According to r²SCAN, from the Fermi surface, TiAu4 [No. 87] has a ⟨ω_p⟩ of 2.79 eV.
At the r²SCAN+rVV10, from the Fermi surface level, K3PtGe4 [No. 59] shows a ⟨ω_p⟩ of 3.26 eV.
According to r²SCAN, from the Fermi surface, Y2TaN3 [C2/m] has a ⟨ω_p⟩ of 4.81 eV.
At the r²SCAN, from the Fermi surface level, Zr2Rh [No. 70] shows a ⟨ω_p⟩ of 2.53 eV.
At the PBEsol, from the Fermi surface level, Os2Be [No. 139] shows a ⟨ω_p⟩ of 6.39 eV.
At the r²SCAN, from the Fermi surface level, YAlC [Cmcm] shows a ⟨ω_p⟩ of 2.76 eV.
At the r²SCAN, from the Fermi surface level, La2Ni12P5 [No. 11] shows a ⟨ω_p⟩ of 1.85 eV.
At the r²SCAN, from the Fermi surface level, Lu3Y7In6 [P-62m] shows a ⟨ω_p⟩ of 1.54 eV.
At the r²SCAN, from the Fermi surface level, Mo2MnRh3 [P4/mmm] shows a ⟨ω_p⟩ of 5.45 eV.
According to r²SCAN, from the Fermi surface, YCuGe [No. 194] has a ⟨ω_p⟩ of 2.65 eV.
According to r²SCAN+rVV10, from the Fermi surface, Cs6AgPb8 [No. 148] has a ⟨ω_p⟩ of 1.42 eV.
According to r²SCAN+rVV10, from the Fermi surface, La5Ge3 [No. 193] has a ⟨ω_p⟩ of 1.76 eV.